Calculated properties

r²SCAN+rVV10 predicts that the reaction Ti-O + NH3 → Ti-NH2 + H-O of one molecule with one Ti-O bond in glassy TiO2 (at one 2.02 Å bond picked as typical, with the attacked Ti bonded to 6 O, and the leaving O to 3 Ti at angles of 109° and 129° to the bond, at the transition state) (remark: a learned potential made the glass; other bonds change too; the attacked bond doesn't fully break) has a net Bader charge of the titanium atom under attack of 2.25 e, a leaving O Bader charge of -1.23 e, a net atomic charge of the molecule's N from Bader analysis of -1.36 e and a QTAIM charge of the transferred H atom of 0.61 e.